First-principles data

MnFe$_3$Ni$_3$ [R3m, rhombohedral]
functional: PBEsol+DMFT
largest local d moment surviving at long times in the paramagnet: 1.339 μB
maximum instantaneous local moment of a d shell: 2.185 μB
QP mass enhancement: 2.249

TiTa$_2$CrN$_4$ [R3m, rhombohedral]
functional: PBEsol+DMFT
largest local d moment surviving at long times in the paramagnet: 1.882 μB
maximum instantaneous local moment of a d shell: 2.441 μB